{"compound": "BaF₂(111) surface", "system": "reaction BaH* + F* → Ba vacancy + BaHF(g) at a top Ba atom (originally bonded to 7 F), A = 1.48 nm² per surface cell", "method": "ωB97M-V//r²SCAN+rVV10", "remark": "not checked against measurements", "desorption energy (E_des) of the etch product [eV]": 6.08}
{"compound": "β-PbF₂(111) slab", "system": "reaction PbBr* + F* → Pb vacancy + PbFBr(g) at a top Pb atom (originally bonded to 7 F), A = 1.35 nm² per surface cell", "method": "r²SCAN+rVV10", "remark": "not checked against measurements; may include a rearrangement of the surface; the vacancy's form may be peculiar to r2SCAN+rVV10", "desorption energy (E_des) of the etch product [eV]": 2.91}
{"compound": "FeCl₂(101̄4) surface", "system": "reaction Fe(CH3)* + Cl* → Fe vacancy + FeCl(CH3)(g) at a top Fe atom (originally bonded to 5 Cl), A = 1.50 nm² per surface cell", "method": "rev-vdW-DF2//r²SCAN+rVV10", "remark": "not checked against measurements; includes a rearrangement of the surface; its electronic state is in doubt; the vacancy's form may be peculiar to r2SCAN+rVV10", "desorption energy (E_des) of the etch product [eV]": 1.10}
{"compound": "MnCl2(10-14)", "system": "reaction Mn(Me2amd)2* → Mn vacancy + Mn(Me2amd)2(g) (Me2amd = N,N'-dimethylacetamidinate) at a top Mn atom (originally bonded to 5 Cl), 1.58 nm² cell", "method": "ωB97M-V//r²SCAN+rVV10", "remark": "not checked against measurements", "desorption energy (E_des) of the etch product [eV]": 3.22}